Crystal, Space group, Functional, Unscreened plasma energy of the conduction electrons [eV], Lowest unscreened intraband plasma energy over electric-field directions [eV], Position of the lowest plasmon resonance [eV], LSPR quality factor −ε′/ε″ (λ = 633 nm), Percentage of solar radiation absorbed by an opaque slab [%], Luminous transmittance of a 10 nm thick film [%]
La₂GeSi₂, #12, DFT (r2SCAN), 2.57, 2.35, 13.66, 0.13, 44, 28